Computed values

amorphous Ti59Ge36Hf5 oxide by r²SCAN+rVV10 (remark: a learned potential made the glass) → ρ 4.165 g cm⁻³, E 89.6 GPa, average coordination number of the cations 5.05, mean bond length 1.889 Å, energy of formation from the elements -2.74 eV per atom
(ZnO)₀.₄₇(SnO₂)₀.₃₃(ZrO₂)₀.₂ glass by r²SCAN with HSE06's shift (remark: a learned potential made the glass) → real part of the refractive index at 633 nm 2.063
(HfO₂)₀.₇₂(ZrO₂)₀.₁₇(BaO)₀.₁₁ glass by r²SCAN with HSE06's shift (remark: a learned potential made the glass) → calculated band gap energy by the Tauc method 5.38 eV, real part of the refractive index at 633 nm 2.051
amorphous Ta78Hf22 oxide by r²SCAN+rVV10 (remark: a learned potential made the glass) → ρ 7.888 g cm⁻³, E 100 GPa, average coordination number of the cations 5.82, mean bond length 1.994 Å, energy of formation from the elements -3.16 eV per atom
Si₂₃S₇₇ glass by DFT-r2SCAN (remark: a learned potential made the glass) → static dielectric constant 4.35
amorphous Hf54Ta37La9 oxide by r²SCAN+rVV10 (remark: a learned potential made the glass) → ρ 8.579 g cm⁻³, E 115 GPa, average coordination number of the cations 6.36, mean bond length 2.112 Å, energy of formation from the elements -3.47 eV per atom
Ge₃₈Sb₂₇Te₃₅ glass by r²SCAN with HSE06's shift (remark: a learned potential made the glass; this method failed a lab check: Tauc gap, between like materials) → calculated band gap energy by the Tauc method 0.290 eV
amorphous Co79B12Nb9 by DFT-r2SCAN (remark: a learned potential made the glass) → ρ 8.590 g cm⁻³, ⟨CN⟩ 12.2, mean bond length 2.481 Å, energy of formation from the elements 0.0550 eV per atom
amorphous Ge44As22Te34 by r²SCAN+rVV10 (remark: a learned potential made the glass) → ρ 5.388 g cm⁻³, E 35.1 GPa, ⟨CN⟩ 3.10, mean bond length 2.590 Å, energy of formation from the elements 0.0871 eV per atom
(SiO₂)₀.₉₁₉(Y₂O₃)₀.₀₈₁ glass by DFT-r2SCAN (remark: a learned potential made the glass) → static dielectric constant 5.37
Ge₃₁Sb₇Se₆₂ glass by r²SCAN+rVV10 (remark: a learned potential made the glass) → ρ 4.413 g cm⁻³, E 17.6 GPa, ⟨CN⟩ 2.69, mean bond length 2.432 Å, energy of formation from the elements -0.191 eV per atom
amorphous Ti59Zr24Co17 by DFT-r2SCAN (remark: a learned potential made the glass) → ρ 5.739 g cm⁻³, ⟨CN⟩ 12.4, mean bond length 2.909 Å, energy of formation from the elements 0.00879 eV per atom
(Al₂O₃)₀.₅₆₇(SiO₂)₀.₃₃₃(Sc₂O₃)₀.₁ glass by DFT-HSE06 (remark: a learned potential made the glass) → calculated energy gap including band tails 5.52 eV
Sb₄₀Te₂₅Se₃₅ glass by r²SCAN+rVV10 (remark: a learned potential made the glass) → ρ 5.501 g cm⁻³, E 19.8 GPa, ⟨CN⟩ 2.60, mean bond length 2.753 Å, energy of formation from the elements -0.111 eV per atom
amorphous Y54Hf46 oxide by DFT-r2SCAN (remark: a learned potential made the glass) → static dielectric constant 19.4
(Al₂O₃)₀.₃₆₉(ZrO₂)₀.₅₈₂(Ta₂O₅)₀.₀₅ glass by r²SCAN+rVV10 (remark: a learned potential made the glass) → ρ 4.745 g cm⁻³, E 144 GPa, average coordination number of the cations 5.49, mean bond length 1.982 Å, energy of formation from the elements -3.39 eV per atom